{"compound": "Ta₂Nb₂Mn", "space_group": "I4/mmm", "system": "(0 0 1) surface, film thickness 8.1 Å", "method": "HSE06 hybrid DFT", "workfunction [eV]": 4.16}
{"compound": "Fr₃As", "space_group": "P6₃/mmc", "system": "(0001) surface, film thickness 22.7 Å", "method": "r2SCAN meta-GGA", "remark": "doubtful", "workfunction [eV]": 1.60}
{"compound": "Ti₂TaBi", "space_group": "P4/mmm", "system": "(1 1 0) surface, film thickness 7.4 Å", "method": "HSE06 hybrid DFT", "workfunction [eV]": 4.26}
{"compound": "Hf₂Nb₂CN₃", "space_group": "P2/m", "system": "(1 1 0) surface, film thickness 8.0 Å", "method": "HISS", "workfunction [eV]": 3.77}
{"compound": "HfTiNi₂", "system": "(11-20) film, ≈8-Å-thick layer with the outermost Ni substituted by Co, indices in the ordered crystal's lattice basis", "method": "r2SCAN meta-GGA", "workfunction [eV]": 4.03}
{"compound": "NbFeP", "space_group": "Pnma", "system": "(010) surface, 3.6 Å film", "method": "PBEsol+SOC", "workfunction [eV]": 4.41}
{"compound": "Cu₂AlTeSe₂", "space_group": "Cmc2₁", "system": "(1 0 0) surface, film thickness 11.8 Å", "method": "vdW-DF2", "workfunction [eV]": 5.54}
{"compound": "TiRuAgAl", "space_group": "I-4m2", "system": "(100) surface, 5.6 Å film", "method": "HSEsol", "workfunction [eV]": 4.47}
{"compound": "Sr₂MgAg", "space_group": "P4/mmm", "system": "(1 1 0) surface, film thickness 8.3 Å", "method": "HSE06 hybrid DFT", "workfunction [eV]": 2.57}
{"compound": "LaYIrGa", "space_group": "Amm2", "system": "(0 1 0) surface, film thickness 4.2 Å", "method": "r2SCAN meta-GGA", "workfunction [eV]": 2.26}
{"compound": "ScZnSn", "space_group": "Pnma", "system": "(1 0 0) surface, film thickness 13.3 Å", "method": "HSEsol", "workfunction [eV]": 4.41}
{"compound": "Ir₃Zn₂", "space_group": "R3̄m", "system": "(101̄1) surface, film thickness 7.1 Å", "method": "HSE06 hybrid DFT", "workfunction [eV]": 4.80}
{"compound": "SrCaSi4", "space_group": "P-3m1", "system": "(11-20) surface, 5.9 Å film", "method": "DFT (PBEsol)", "workfunction [eV]": 3.78}
{"compound": "Pd6NiIn5", "space_group": "Immm", "system": "(001) surface, 6.5 Å film", "method": "HSE06 hybrid DFT", "remark": "doubtful", "workfunction [eV]": 4.23}
{"compound": "La₃Ag₂Ga₄", "space_group": "C2/m", "system": "(0 1 0) surface, film thickness 9.2 Å", "method": "DFT (PBEsol)", "workfunction [eV]": 3.46}
{"compound": "LaIr₂GaGe", "space_group": "P4/nmm", "system": "(1 0 0) surface, film thickness 10.5 Å", "method": "HISS", "workfunction [eV]": 3.76}